Simulation summary

trigonal Al3Pd2 [P-3m1], D513, (0001) plane sheared toward [-12-10], other stresses relaxed
functional: RPBE
remark: the same calculation in r2SCAN missed its lab check; the indices depend on the axes' setting, which may be turned 180° about c from the usual one
ideal shear strength (first maximum of the true stress): 7.99 GPa

Mo3Al [Pm-3n], Cr3Si-type structure, in shear on (011) along [100], other stresses relaxed
functional: PBEsol
remark: the same calculation in r2SCAN missed its lab check
ideal shear strength (first maximum of the true stress): 24.4 GPa

orthorhombic PdSi [Pnma], structure type MnP, b < a < c, shear plane (101), shear direction [010], all other σ_ij = 0
functional: PBEsol
remark: the same calculation in r2SCAN missed its lab check
ideal shear strength (first maximum of the true stress): 10.5 GPa

cubic ClNa [Fm-3m], shear plane (001), shear direction [110], remaining stresses zero
functional: PBEsol
remark: the same calculation in r2SCAN missed its lab check
ideal shear strength (first maximum of the true stress): 2.32 GPa